Crystal	Case	Theory	Remark	Arrhenius activation energy of the reaction from the adsorbed state at 250 °C [eV]	log10 of the forward rate constant from the adsorbed state (s⁻¹) at 250 °C	log k_b (base 10, backward reaction, s⁻¹) at 250 °C	log10 of the reactive uptake coefficient at 250 °C
a-HfO₂ with an OH site density of 6.7 sites/nm²	reaction O-H* + ZnEt2 → O-ZnEt* + C2H6 (ZnEt2 = diethylzinc) at a full inhibitor layer of aniline (bound by aniline + OH* → C6H6N* + H2O; 4.2 per nm²), less one molecule per cell,, 1.19 nm² cell, gas at 10 Pa	transition-state theory on optB88-vdW//r2SCAN+rVV10	not checked against measurements; one patch of a glass that a learned potential made; with estimated vibrations	0.58	6.1	-1.8	-4.1